Simulation summary

formula  space group  system  functional  remark  substitution energy [eV]
filled skutterudite Fe<sub>4</sub>LaP<sub>12</sub>  -  Se<sub>P</sub> defect, on 1 of 24 sublattice sites  DFT (LDA)  doubtful: it includes the strain energy of another functional's geometry  0.13
SnGeO4  Cmmm  Al substituting for Ge, 1 in 4  DFT-PBE  doubtful: it includes the strain energy of another functional's geometry  -2.31
chalcopyrite copper indium diselenide  -  Cd<sub>In</sub> defect, on 1 of 8 sublattice sites  DFT-PBE  doubtful: it includes the strain energy of another functional's geometry  0.22
Al<sub>2</sub>AsP  #156  In<sub>Al</sub> defect (site 5 of 6), on 1 of 18 sublattice sites  PBE+D3(BJ)  doubtful: it includes the strain energy of another functional's geometry  0.74
trigonal selenium  -  P<sub>Se</sub> defect, on 1 of 27 sublattice sites  r²SCAN+D3(BJ)  -  0.66
layered hexagonal aluminum nitride  -  Si<sub>Al</sub> defect, on 1 of 16 sublattice sites  PET-MAD-S 1.6 (machine-learned potential)  -  1.49
PtSeTe  #8  Bi<sub>Te</sub> defect (site 1 of 3), on 1 of 9 sublattice sites  DFT-PBEsol  -  0.14
Ge9Si5  Cm  As substituting for Si (site 2 of 5), 1 in 15  DFT (LDA)  doubtful: it includes the strain energy of another functional's geometry  0.62
gallium aluminum nitride (Ga<sub>2</sub>AlN<sub>3</sub>)  #186  Hg<sub>Ga</sub> defect (site 1 of 2), on 1 of 12 sublattice sites  PET-OMat-S (machine-learned potential)  -  4.71
delta′-NbN  P63/mmc  O substituting for N, 1 in 18  DFT-PBEsol  -  -0.68
zirconium titanium carbide (ZrTi<sub>2</sub>C<sub>3</sub>)  #164  P<sub>C</sub> defect (next to 3 Ti and 3 Zr), on 1 of 12 sublattice sites  optB88-vdW  doubtful: it includes the strain energy of another functional's geometry  0.75
skutterudite iron triantimonide  -  Bi<sub>Sb</sub> defect, on 1 of 24 sublattice sites  DFT-PBE  doubtful: it includes the strain energy of another functional's geometry  0.39
indium copper oxide (InCu<sub>3</sub>O<sub>2</sub>)  #166  Zn<sub>Cu</sub> defect, on 1 of 12 sublattice sites  DFT-PBE  -  0.12
CuPt-ordered GaInSb<sub>2</sub>  #160  Si<sub>In</sub> defect, on 1 of 7 sublattice sites  DFT-PBE  doubtful  0.67
BAlN2  P-4m2  Ge substituting for Al, under -1% of biaxial strain in the (001) plane (on the ordered crystal's own axes), 1 in 8  DFT-PBE  doubtful: it includes the strain energy of another functional's geometry  4.86
TaMo  Pm-3m  Nb substituting for Ta, 1 in 16  DFT-PBEsol  -  0.13
Cd2SeTe  R3m  Sb substituting for Te, under -1.2% of biaxial strain in the (0001) plane ({111} on the underlying cubic axes), 1 in 7  DFT-PBE  -  1.53
lithium strontium antimonide (LiSrSb)  #62  Se<sub>Sb</sub> defect, on 1 of 8 sublattice sites  DFT-r2SCAN  -  -0.24
hafnium zirconium sulfide (HfZrS<sub>4</sub>)  #164  As<sub>S</sub> defect (next to 3 Hf), biaxial ε<sub>∥</sub> = +1.5% on (0001), doping level 1/16  PET-OMat-S+D3(BJ) (machine-learned potential)  -  2.96
C15 W<sub>2</sub>Hf  -  Y<sub>Hf</sub> defect, on 1 of 8 sublattice sites  PET-OMat-S (machine-learned potential)  -  1.06
GaAl5As6  Pmm2  S substituting for As (site 2 of 4), 1 in 12  PBE+D3(BJ)  doubtful: it includes the strain energy of another functional's geometry  0.08
Sn3S5Se  P3m1  As substituting for S (site 1 of 5), 1 in 20  PET-OMat-S+D3(BJ) (machine-learned potential)  -  1.75
MoTaS<sub>2</sub>Se<sub>2</sub>  #187  P<sub>S</sub> defect, on 1 of 8 sublattice sites  DFT (LDA)  doubtful: it includes the strain energy of another functional's geometry  2.22
As3 B2 Ga1  P3m1, No. 156  zinc-for-boron substitution (site 1 of 4), site fraction 1/16  DFT-r2SCAN  -  -0.27